Simulation summary

## NiPtSi4 (P4/mmm, tetragonal)
hybrid DFT (HSE06) results
density of electronic states g(E) within roughly 0.4 eV on either side of the Fermi level: 0.190 states/eV per atom